formula; space group; system; functional; remark; computed energy gap [eV]; experimental value
SrCd6ZnAg3; Amm2; at 6 GPa; PBEsol; -; 0.00; -
monoclinic InSb3S3Te3; Pm; in the BiSb3S3Te3 lattice; GW (G0W0 from r2SCAN); -; 0.53; -
cubic RuMn; Pm-3m; -; HSE12; doubtful; 0.00; -
tetragonal AgNi4Ca2Sb3; P-4m2; -; HISS; -; 0.00; -
monoclinic PdPbSe2O6; C2/c; -; DD-RSH-CAM; -; 4.54; -
PS2; P-3m1; on the lattice of AsS2; r2SCAN+D3(BJ); -; 0.00; -
orthorhombic Bi2Se3; Pnma; -; HSE06; -; 1.51; Bi2Se3 (tetradymite, R-3m): band gap 0.27 eV (298 K)
trigonal Au2ScYSi2; P3m1; at p = 12 GPa; WC; -; 0.00; -
monoclinic Ru2La3Ge3; C2/m; -; r²SCAN; -; 0.00; -
orthorhombic Zn11Ca2Ba; Immm; sheared by +3.38% between the [001] and [100] axes; HSE06; -; 0.00; -
orthorhombic Co2LaCaSi4; Amm2; -; HSE06; -; 0.00; -
monoclinic CoPSe; P21/c; (100) plane strained biaxially by -1.2%; HSE06; -; 0.98; -